ordered CrZr₀.₅Ti₀.₅N₂ [Pmm2, #25], uniaxially strained by +1% along [010]
functional: DFT (PBE)
magnetic moment per atom: 0.54 Bohr magnetons per atom

BaPbSn₂O₆ [P4/mmm, #123], under biaxial strain of +1.6% in the (001) plane
functional: DFT (PBE)
strain perpendicular to the (001) plane: -0.971 %